Calculated properties

Calculations on an O atom (bonded to 1 In and 2 Ga; 3.68 Å from the defect) at interstitial H (charge +1; as a hydroxyl; nearest metals Zn at 2.4 Å, Ga at 2.5 Å, Zn at 2.7 Å, Zn at 3.3 Å and Zn at 3.3 Å) in low-density amorphous structure of InGaZnO4 at 4.75 grams per cubic centimetre with HSE06 on r²SCAN geometries (remark: such values missed their lab check; a learned potential made the glass; includes a lasting rearrangement of the glass) yield a quadrupole coupling C_Q of ¹⁷O of 6.32 MHz.
With HSE06 on r²SCAN geometries, we obtain for an O atom (bonded to 1 In and 2 Ga at 1.83 to 2.11 Å) in a-In–Ga–Zn–O with cation ratio In:Ga:Zn = 1:1:2 (pristine structure from quench run 4) (remark: such values missed their lab check; a learned potential made the glass) a quadrupole coupling C_Q of ¹⁷O of 6.36 MHz.